Calculated properties

compound	space group	system	method	DOS near EF (about ±0.4 eV) [states/eV per atom]
cubic Co	Fm-3m	spin polarization neglected	GGA-PBE	2.127